ring-opening reaction of cyclo[C(C)CHCHC(CC)CHCH]* to adsorbed CHCHC(CC)CHCHCC over Ru(0001) / harmonic transition-state theory on RPBE//rev-vdW-DF2 / decadic logarithm of the forward rate coefficient in s⁻¹ at 200 °C: 0.8 / decadic logarithm of the forward rate coefficient in s⁻¹ at 300 °C: 3.1 / decadic logarithm of the forward rate coefficient in s⁻¹ at 400 °C: 4.7 / 300 °C reverse rate constant, log10(k/s⁻¹): 7.1
splitting of MoO(CH3)Cl* into co-products MoOCl* and CH3* on the (110) face of molybdenum / harmonic transition-state theory on RPBE//rev-vdW-DF2 (remark: an earlier saddle may be higher) / decadic logarithm of the forward rate coefficient in s⁻¹ at 200 °C: 12.1 / decadic logarithm of the forward rate coefficient in s⁻¹ at 300 °C: 12.1 / decadic logarithm of the forward rate coefficient in s⁻¹ at 400 °C: 12.2 / log10 of the reverse rate constant in s⁻¹ at 300 °C, per site at unit coverages: 6.6
reaction Cu(hfac)2* + O* → Cu(CF3C(O)CC(CF3)O)(hfac)* + OH* on Cu(111), hfac: hexafluoroacetylacetonate / harmonic transition-state theory on r²SCAN+rVV10//rev-vdW-DF2 (remark: the same calculation in rev-vdW-DF2 missed its lab check on barriers) / log10(kf/s⁻¹) at 200 °C, per site at unit coverages: 6.7 / log10(kf/s⁻¹) at 300 °C, per site at unit coverages: 7.8 / log10(kf/s⁻¹) at 400 °C, per site at unit coverages: 8.6 / log10 of the reverse rate constant in s⁻¹ at 300 °C, per site at unit coverages: 3.9
surface reaction CCHCHCHCHO* + O* ⟶ CCHCHCHCO* + OH* on the Rh(211) slab / harmonic transition-state theory on RPBE//rev-vdW-DF2 / log10(kf/s⁻¹) at 200 °C, per site at unit coverages: -2.4 / log10(kf/s⁻¹) at 300 °C, per site at unit coverages: 0.3 / log10(kf/s⁻¹) at 400 °C, per site at unit coverages: 2.2 / log10 of the reverse rate constant in s⁻¹ at 300 °C, per site at unit coverages: -3.6
conversion of surface-bound cyclo[C(CH2)CHCHCHCH] to cyclo[C(CH)CHCHCHCH] by O adatoms, with OH* as co-product, on Ir(111) / harmonic transition-state theory on optB88-vdW//rev-vdW-DF2 (remark: the same calculation in rev-vdW-DF2 missed its lab check on barriers) / log10(kf/s⁻¹) at 200 °C, per site at unit coverages: -2.4 / log10(kf/s⁻¹) at 300 °C, per site at unit coverages: 0.3 / log10(kf/s⁻¹) at 400 °C, per site at unit coverages: 2.2 / log10 of the reverse rate constant in s⁻¹ at 300 °C, per site at unit coverages: 8.3
reaction TaCp(NH)(CO)2* → TaCp(NH)(CO)* + CO* on N-terminated ε-TaN(10-11) / harmonic transition-state theory on rev-vdW-DF2 (remark: this method missed its lab check on barriers) / decadic logarithm of the forward rate coefficient in s⁻¹ at 200 °C: 8.8 / decadic logarithm of the forward rate coefficient in s⁻¹ at 300 °C: 9.4 / decadic logarithm of the forward rate coefficient in s⁻¹ at 400 °C: 9.9 / log10 of the reverse rate constant in s⁻¹ at 300 °C, per site at unit coverages: 8.2
elementary step cyclo[C(CH2CH3)(SiI2)CHCHCHCH]* → C5H4Et* + SiI2* on the NiSi(111) surface terminated by both nickel and silicon / harmonic transition-state theory on RPBE//rev-vdW-DF2 / decadic logarithm of the forward rate coefficient in s⁻¹ at 200 °C: 9.0 / decadic logarithm of the forward rate coefficient in s⁻¹ at 300 °C: 9.9 / decadic logarithm of the forward rate coefficient in s⁻¹ at 400 °C: 10.5
loss of one H atom from adsorbed Ti(NH)Cl to the N/Ti-terminated TiN(100) surface, leaving TiNCl* and H* / harmonic transition-state theory on RPBE//rev-vdW-DF2 (remark: the barrier may be too low, as DFT didn't follow the whole path) / decadic logarithm of the forward rate coefficient in s⁻¹ at 200 °C: 3.1 / decadic logarithm of the forward rate coefficient in s⁻¹ at 300 °C: 4.8 / decadic logarithm of the forward rate coefficient in s⁻¹ at 400 °C: 5.9 / log10 of the reverse rate constant in s⁻¹ at 300 °C, per site at unit coverages: 11.6